Within LDA, dinitrogen oxide (space group Pnma, No. 62) is found to have an atomic volume of 13 Å³/atom.
Mo3 Nb1 (space group P42/mmc, No. 131) was studied in vdW-DF3-opt2, where its atomic volume equals 16 Å³/atom.
Within GFN1-xTB (tight binding), Al4NAs3 (space group Amm2) (remark: doubtful: it relaxed to a cell whose proportions differ from the given one's by over 8%) is found to have an atomic volume of 18 Å³/atom.
Ir1 O6 Ru1 Sr1 (space group P312, No. 149) was studied in r2SCAN (remark: doubtful), where its atomic volume equals 14 Å³/atom.